[HSE06] rhombohedral K₂Mg₅SnO₈ (No. 166): calculated electronic band gap = 4.21 eV
[r2SCAN] tetragonal BaCaScGaSnO₃ (No. 129), (103) facet: E_surf = 0.78 J/m^2
[r²SCAN+rVV10] orthorhombic Cs₂Pt₂In (No. 71): D_calc = 8.50 g/cm^3, decomposition energy ΔE_d (compound minus competing phases) = 66 meV/atom, cohesive energy = 3.54 eV/atom, density of states at the Fermi level = 0.36 per eV per atom
[r2SCAN] tetragonal MgTa₂F₁₂ (No. 141): D_calc = 4.10 g/cm^3, decomposition energy ΔE_d (compound minus competing phases) = 32 meV/atom, cohesive energy = 5.43 eV/atom
[r2SCAN] tetragonal EuNi₂As₂ (No. 129), (100) facet: vacuum work function = 3.96 eV
[r2SCAN] tetragonal TbNi₂Sb₂ (No. 129) (remark: 4f moments left out): net magnetization = 0.00 μB/atom
[HSE06] cubic Zn₄B₆O₁₃ (No. 217): calculated direct band gap = 5.63 eV, D_calc = 4.26 g/cm^3, decomposition energy ΔE_d (compound minus competing phases) = -31 meV/atom [experiment: band gap = 5.8 eV]
[r2SCAN] Nb11Pd9Te4 (C2/m): average volume per atom = 20.1 Å³ per atom
[QSGW] monoclinic Tl₃ScIn₂Se₆ (No. 12): minimum direct band gap (QSGW) = 1.27 eV
[r2SCAN] rhombohedral CaSc₂Zr₁₀C₈O₈ (No. 166): D_calc = 5.12 g/cm^3, decomposition energy ΔE_d (compound minus competing phases) = 165 meV/atom, cohesive energy = 7.26 eV/atom, density of states at the Fermi level = 0.08 per eV per atom
[r²SCAN+rVV10] Bi15MoAs8S12 (P3m1): compression modulus = 45 GPa
[r2SCAN] rhombohedral Zr₄W₃Re₅ (No. 166), (101̄1) facet: E_surf = 3.03 J/m^2